First-principles data

At the revPBE level, Y2FeAlO6 [Fm-3m, cubic] (at 20 gigapascals) shows a net moment of 0.10 μB per atom. According to PBEsol, hexagonal Gd2O2S [P-3m1] has a net moment of 2.80 μB per atom. At the HSE06 level, Cd2FeClBr5 [P3m1, trigonal] (biaxially strained by -2.25% in the (0001) plane) shows a net moment of 0.44 μB per atom. According to r2SCAN, MnMoN2 [P-6m2, hexagonal] (biaxially strained by +2% in the (11-20) plane) has a net moment of 0.00 μB per atom. According to PBEsol, IrCo2 [P-3m1, trigonal] (at 5 gigapascals) (remark: not the ground state) has a net moment of 1.08 μB per atom. According to PBEsol, MnFePd6 [Fm-3m] has a net moment of 1.08 μB per atom. According to PBE, La3Ni3Bi4 [I-43d, cubic] has a net moment of 0.00 μB per atom. At the PBE level, MnFePtNi9 [P4mm, tetragonal] (biaxially strained by +1% in the (110) plane) shows a net moment of 1.01 μB per atom. At the revTPSS level, TiVO4 [I-4m2, tetragonal] shows a net moment of 0.17 μB per atom. At the PBE level, barium iron niobate [P4/mmm, tetragonal] (alternating spin-up and spin-down (100) planes) shows a net moment of 0.00 μB per atom. According to PBE, CuCoAl [Pmmm, orthorhombic] (lattice parameters set to CuRhAl values) has a net moment of 0.00 μB per atom. According to PBEsol, Fe2PtPd [P4/mmm, tetragonal] (biaxially strained by -1% in the (100) plane) has a net moment of 1.62 μB per atom.